{"formula": "Au in bcc Mo at the Σ = 3 symmetric tilt boundary, GB plane (112), rotation axis [1-10]", "case": "solute on the roomiest Mo site, 0.73 nm² of boundary per solute atom", "xc": "r2SCAN", "remark": "this method missed its lab check", "E_seg relative to a substitutional site in bulk Mo (negative if bound) [eV]": -0.47}
{"formula": "argon segregated at the Mo(001)∥TiN(001) coincidence interface", "case": "1 solute per 0.79 nm², 8:9 surface unit cell match, twist angle 45°, TiN strain -0.7% and -0.7%", "xc": "PBEsol", "remark": "not checked against measurements; an idealized interface, with no sites tried inside the TiN", "energy change on moving the solute from a substitutional site in bulk Mo to the most stable segregation site [eV]": -3.27}